{"formula": "ordered NbS0.5Se1.5", "sg": "#156", "xc": "PBE+D3(BJ)", "enthalpy of formation [eV atom⁻¹]": -0.95}
{"formula": "GePSe3", "sg": "#14", "xc": "vdW-DF2", "directional harmonic mean hole mass ⟨1/mh*⟩⁻¹ [m_e]": 1.026}
{"formula": "HfMoO5", "sg": "I4mm", "case": "on the lattice of WMoO5", "xc": "revTPSS", "calculated Eg (direct) [eV]": 1.209}
{"formula": "Cu2PbGeSe4", "sg": "#82", "xc": "RPBE", "enthalpy of formation [eV atom⁻¹]": -0.20}
{"formula": "Sr2ScBiO6", "sg": "#15", "xc": "PBEsol", "calculated energy band gap [eV]": 1.93}
{"formula": "Li4In3GaSe8", "sg": "#160", "case": "biaxial ε∥ = +1%, (0001) plane", "xc": "PBE", "length of lattice vector a [angstrom]": 8.451, "c [angstrom]": 20.69, "density ρ [g/cc]": 4.180, "avg. NN distance rNN [angstrom]": 2.503, "shortest bond length from Ga to its first coordination sphere [angstrom]": 2.331, "maximum first-shell bond length around gallium [angstrom]": 2.587}
{"formula": "ordered Ge1.5Si1.5N4", "sg": "#166", "xc": "PBE", "V/N [Å3/atom]": 9.3}
{"formula": "Na4CuPdF8", "sg": "#2", "xc": "PBEsol", "V/N [Å3/atom]": 12.8}
{"formula": "SrPbZrTiO6", "sg": "#25", "case": "+3% uniaxial strain parallel to [001]", "xc": "PBE", "length of lattice vector a [angstrom]": 5.642, "lattice parameter b [angstrom]": 5.665, "c [angstrom]": 4.417, "density ρ [g/cc]": 6.233, "avg. NN distance rNN [angstrom]": 2.058, "shortest bond length from Zr to its first coordination sphere [angstrom]": 1.994}
{"formula": "rock-salt MgS", "sg": "#225", "xc": "GW (G0W0 from PBEsol)", "calculated energy band gap [eV]": 4.26}
{"formula": "RuPd2Ni3Si3", "sg": "#38", "case": "biaxial ε∥ = +1.5%, (001) plane", "xc": "PBEsol", "maximum first-shell bond length around silicon [angstrom]": 2.596, "perpendicular strain ε⊥ along the (001) normal [%]": -1.790}
{"formula": "K2TaNbO6", "sg": "#225", "case": "biaxial ε∥ = -2.4%, (001) plane", "xc": "HSE06", "calculated Eg (direct) [eV]": 3.148}
{"formula": "Pb6CdSe7", "sg": "#166", "xc": "PBEsol", "density ρ [g/cc]": 8.248, "avg. NN distance rNN [angstrom]": 3.002, "length of lattice vector a [angstrom]": 4.269, "c [angstrom]": 73.03, "average distance from the Cd site to its 6 nearest neighbors [angstrom]": 2.866}
{"formula": "Y2VP2O2", "sg": "#187", "case": "pressure: 2.5 GPa", "xc": "PBEsol", "calculated energy band gap [eV]": 0.00}
{"formula": "GdGa3O6", "sg": "#12", "xc": "MACE-MPA-0 (machine-learned potential)", "lowest optical phonon frequency at Γ (imaginary shown as negative) [cm^-1]": 76.92}
{"formula": "Sb4Si3O12", "sg": "#220", "xc": "LDA", "calculated energy band gap [eV]": 3.82}